First-principles data

Al8P2As3Sb3 (P3m1) (+2.4% uniaxial strain parallel to [0001]) was studied in r2SCAN, where its energy relative to the unstrained cell equals 5.930 meV/atom and its uniaxial stress, positive in tension equals 3.209 GPa.

Within WC+SOC, cubic MoC is found to have a density of states within about 0.2 eV of the Fermi level of 0.641 states/eV per atom and a mean Fermi velocity of 5.827 10⁵ m/s.

MgZnO2 (P4/mmm) (+1% uniaxial strain parallel to [100]) was studied in PBE, where its volume equals 10.1 Å³/atom.

Within PBEsol, CdZnO2 (P4/mmm) (remark: doubtful) is found to have a density of states within about 0.2 eV of the Fermi level of 0.048 states/eV per atom.

Rb2PdTe2 (Immm) (+1.5% biaxial strain parallel to (001)) was studied in PBE, where its volume equals 38.0 Å³/atom.

CsRbPb2I6 (P4/mmm) was studied in PBEsol, where its lattice constant a equals 6.255 Å, its lattice constant c equals 12.51 Å, its density equals 4.730 g/cm³, its mean distance to the nearest neighbour equals 3.383 Å, its shortest distance from Rb to its first shell of neighbours equals 4.397 Å and its longest distance from Rb to its first shell of neighbours equals 4.423 Å.

ScCuOTe (Pmm2) (+3% biaxial strain parallel to (001)) was studied in r2SCAN (remark: doubtful: the gap is so narrow that the bands may be crossed or inverted), where its computed smallest direct gap equals 0.137 eV.

Within HSE06@PBE, CdZnTe2 (Cm) (+3% (001) biaxial strain, out-of-plane dimension fixed) is found to have a computed smallest direct gap of 1.370 eV.

Within PBEsol, a sheet of Ga4Te2SeS (-2% uniaxial strain along a shortest lattice vector) is found to have a transverse strain in the plane of 0.462 %.

In the lab, Al2CdS4 (spinel, Fd-3m) shows a = 10.24 Å (high-pressure phase made at 4.5 GPa and 400 C) and a density of 3.65 g/cm³ (metastable high-pressure phase, X-ray density). Within LDA, Al2CdS4 (Fd-3m) (at 1.5 GPa) is found to have a lattice constant a of 10.13 Å, a density of 3.768 g/cm³, a mean distance to the nearest neighbour of 2.405 Å and a mean distance from the Al site to its 6 nearest neighbours of 2.400 Å.

ScInN2 (R-3m) (-1.2% uniaxial strain along [1-100]) was studied in PBE, where its lowest optical phonon at the zone centre (negative if imaginary) equals 121.7 cm⁻¹ and its mean electronic relative permittivity equals 9.187.

Within HSE06, Pb3ZrTi2O9 (P4mm) (+2% biaxial strain parallel to (001)) is found to have a computed smallest direct gap of 3.093 eV.